Within r2SCAN + one-dimensional multiphonon theory with HSE06 coupling, a nearest-neighbor C_Al–V_O pair in sapphire (alumina) (μ_tot(q = +2) = 1 μB, μ_tot(q = +1) = 0 μB) (remark: one charge is never the lowest (negative U); a lower electronic state was found; one vibration describes it poorly; such values missed their lab check badly, and real capture can be far faster) is found to have a direct nonradiative multiphonon hole capture cross section at room temperature, initial charge state +1 of 1.1e-18 cm². Within HSE06 + one-dimensional multiphonon theory, Se on O's site in monoclinic ZrO2 (space group P21/c) (on the O site with 3 Zr neighbours at a mean 2.09 Å, net spin 0 μB at charge +4 and 1 μB at charge +3, in a metastable form at charge +4) (remark: it has rearranged away from the named sites; one charge is never the lowest (negative U); other routes probably dominate; depends on where the coupling is taken; such values missed their lab check badly, and real capture can be far faster) is found to have an electron capture cross section by direct multiphonon emission at room temperature for the defect in charge state +4 of 1.2e-19 cm², an electron capture cross section by direct multiphonon emission at 150 K for the defect in charge state +4 of 9.2e-20 cm², an electron capture cross section by direct multiphonon emission at 450 K for the defect in charge state +4 of 3.1e-19 cm², a direct multiphonon rate coefficient for electron capture at room temperature into the defect with initial charge q = +4 of 7.8e-13 cm³/s and an Ea of the electron capture cross section around 300 K, defect initially in charge state +4 of 0.04 eV. Within HISS + one-dimensional multiphonon theory with HSE06 coupling, Fe on Si's site in 3C-SiC (space group F-43m) (net spin 4 μB at charge 0 and 5 μB at charge -1) (remark: from an extrapolated curve; other routes probably dominate; such values missed their lab check badly, and real capture can be far faster) is found to have a direct nonradiative multiphonon hole capture cross section at room temperature, initial charge state -1 of 8.8e-17 cm². Within r2SCAN + one-dimensional multiphonon theory with HSE06 coupling, a nearest-neighbor Fe_Ga–Zn_Ga pair in GaN (gallium nitride) (total spin moment of 4 μB in the 0 charge state and 5 μB in the -1 charge state, with a metastable structure in the 0 charge state) (remark: from an extrapolated curve; near or past the s-wave limit, so it only shows fast capture; such values missed their lab check badly, and real capture can be far faster) is found to have a direct nonradiative multiphonon hole capture cross section at room temperature, initial charge state -1 of 3.8e-14 cm². A nearest-neighbor Si_Hf–Si_Hf pair in monoclinic hafnium oxide (space group P21/c) (μ_tot(q = +1) = 1 μB, μ_tot(q = 0) = 0 μB) was studied in HISS + one-dimensional multiphonon theory with HSE06 coupling (remark: the host also self-traps holes; from an extrapolated curve; such values missed their lab check badly, and real capture can be far faster), where its direct nonradiative multiphonon hole capture cross section at room temperature, initial charge state 0 equals 2.1e-15 cm². A nearest-neighbor B_Ga–V_As pair in GaAs (gallium arsenide) (μ_tot(q = +3) = 0 μB, μ_tot(q = +2) = 1 μB) was studied in HSE06 + one-dimensional multiphonon theory (remark: one charge is never the lowest (negative U); such values missed their lab check badly, and real capture can be far faster), where its direct nonradiative multiphonon hole capture cross section at room temperature, initial charge state +2 equals 4.1e-18 cm², its direct nonradiative multiphonon hole capture cross section at T = 150 K, initial charge state +2 equals 1.5e-18 cm², its direct nonradiative multiphonon hole capture cross section at T = 450 K, initial charge state +2 equals 5.8e-18 cm², its direct multiphonon rate coefficient for hole capture at room temperature into the defect with initial charge q = +2 equals 6.3e-11 cm³/s and its local Arrhenius activation energy of the cross-section for capturing a hole at charge +2, near 300 K equals 0.03 eV.